First-principles data

1. ordered TaWS₀.₅Se₃.₅ (P3m1), neutral tantalum-site vacancy (V_Ta) (site 2 of 2), simulation box of 48 atoms: rVV10 DOS within ~0.4 eV of EF 0.343 states/eV per atom
2. Mo₃Ni (Pm-3n): PET-OMat-S (machine-learned potential) formation energy per atom 0.0 eV per atom
3. Zr6CuTe2 (P31m), Cl substituting for Te, 1 in 12: DFT (r2SCAN) substitutional energy 1.5 eV
4. Mg₃O₈V₂(0001) slab (R-3m), 4.6 Å slab: HSEsol computed minimum vertical band gap 1.633 eV [experiment: bulk Mg3O8V2 (Cmce): optical gap 3.85 eV (fundamental absorption boundary, optical absorption)]
5. InMnGaF6 (P312), neutral H interstitial, 27-atom cell: DFT (PBEsol) total spin magnetic moment of the cell 14 Bohr magnetons, highest spin moment of any atom 4.291 Bohr magnetons
6. V5Al2 (C2/m): DFT (PBEsol) computed bandgap energy 0.0 eV
7. ordered MoS₀.₅Te₁.₅, selenium substitutional on tellurium (Se_Te) (site 2 of 3) in a sheet, 1 of 18 replaced: DFT (PBEsol) (remark: doubtful) CBM depth below vacuum 4.1 eV
8. Ag₂F₅Zn (Cc), cadmium substitutional on zinc (Cd_Zn), 1 of 4 replaced: DFT (LDA) (remark: doubtful: the average over energy may be far from the value at the Fermi level itself, and can even change the other way) DOS within ~0.4 eV of EF 0.447 states/eV per atom